W bicrystal (bcc) with C interstitial at its asymmetric Σ27 (1 -4 1)/(-11 -4 5) boundary, 35.4°, stability rank 26 (of 77 sites, from the most stable down) by ML interatomic potential, 0.78 solute atoms per nm² of area by r²SCAN + Landauer transport (remark: this method missed its lab check on pure metals' clean boundaries) => change in specific resistance relative to the clean grain boundary 0.098 fΩ m², RA product 1.55 fΩ m², ⟨R⟩ for electrons impinging from the (1 -4 1) grain 57.6 %, ⟨R⟩ for electrons impinging from the (-11 -4 5) grain 56.5 %, specific Landauer conductance (per unit area) 0.3679 ×10¹⁵ S/m²
Co substituting for Si at the (113) twin boundary in C54 TiSi2, 2.79 solute atoms per nm², with a the shortest axis and c the longest by LAK + Landauer transport (remark: the same calculation in r2SCAN missed its lab check on pure metals' clean boundaries; the solute changed the boundary's structure; may not be converged) => change in specific resistance relative to the clean grain boundary 0.010 fΩ m², RA product 1.67 fΩ m², electron reflection coefficient R (mean) 50.2 %, specific Landauer conductance (per unit area) 0.3009 ×10¹⁵ S/m²
C at the Σ3 (111)[1-10] symmetric tilt grain boundary (coherent twin) in fcc Ir, interstitial, 5.21 solute atoms per nm² by LAK + Landauer transport (remark: the same calculation in r2SCAN missed its lab check on pure metals' clean boundaries; the solute hardly binds there; the solute's site lies off the boundary plane; may not be converged) => change in specific resistance relative to the clean grain boundary 0.18 fΩ m², RA product 0.279 fΩ m², electron reflection coefficient R (mean) 34.2 %, specific Landauer conductance (per unit area) 1.223 ×10¹⁵ S/m²
MnP-type NiSi (111) twin boundary with B in place of Si, 0.88 at/nm² of solute by LAK + Landauer transport (remark: the same calculation in r2SCAN missed its lab check on pure metals' clean boundaries; may not be converged) => change in specific resistance relative to the clean grain boundary 0 fΩ m², RA product 1.63 fΩ m², electron reflection coefficient R (mean) 49.7 %, specific Landauer conductance (per unit area) 0.3056 ×10¹⁵ S/m²
manganese substituting for Al at the Σ3 (112)[1-10] symmetric tilt grain boundary in L1₂ Al₃Sc, 1.22 at/nm² of solute by PBEsol + Landauer transport (remark: the same calculation in r2SCAN missed its lab check on pure metals' clean boundaries; what a magnetic solute adds depends strongly on the functional; may not be converged) => change in specific resistance relative to the clean grain boundary 0.080 fΩ m², RA product 1.81 fΩ m², electron reflection coefficient R (mean) 50.6 %, specific Landauer conductance (per unit area) 0.2789 ×10¹⁵ S/m²
NiAl (CsCl-type) Σ7(321)[-111] STGB with Ti substituted for Ni, 3.26 at/nm² of solute by PBEsol + Landauer transport (remark: the same calculation in r2SCAN missed its lab check on pure metals' clean boundaries; may not be converged) => change in specific resistance relative to the clean grain boundary 0.334 fΩ m², RA product 1.04 fΩ m², electron reflection coefficient R (mean) 52.3 %, specific Landauer conductance (per unit area) 0.5010 ×10¹⁵ S/m²
Co at the (21-31) twin boundary in hcp Ru, substituting for Ru, 3.21 solute atoms per nm² by LDA + Landauer transport (remark: the same calculation in r2SCAN missed its lab check on pure metals' clean boundaries; what a magnetic solute adds depends strongly on the functional; the functionals differ on the solute's moment; may not be converged; its magnetic state is unsure) => change in specific resistance relative to the clean grain boundary -0.001 fΩ m², RA product 0.758 fΩ m², electron reflection coefficient R (mean) 53.4 %, specific Landauer conductance (per unit area) 0.7049 ×10¹⁵ S/m²
Ti solute at the bcc Mo Σ17(530)[001] STGB, taking the place of molybdenum atoms, 3.46 solute atoms per square nanometre by LAK + Landauer transport (remark: the same calculation in r2SCAN missed its lab check on pure metals' clean boundaries; the solute hardly binds there; the solute's site lies off the boundary plane; may not be converged) => change in specific resistance relative to the clean grain boundary 0.196 fΩ m², RA product 1.13 fΩ m², electron reflection coefficient R (mean) 56.7 %, specific Landauer conductance (per unit area) 0.5007 ×10¹⁵ S/m²
P-decorated Σ27 (115)[1-10] STGB in face-centered cubic Cu, taking the place of copper atoms, 3.01 solute atoms per square nanometre by PBEsol + Landauer transport (remark: the same calculation in r2SCAN missed its lab check on pure metals' clean boundaries; may depend on the cell's size; may not be converged; the boundary changed form in its last relaxation) => change in specific resistance relative to the clean grain boundary 0.221 fΩ m², RA product 0.343 fΩ m², electron reflection coefficient R (mean) 28.0 %, specific Landauer conductance (per unit area) 0.8160 ×10¹⁵ S/m²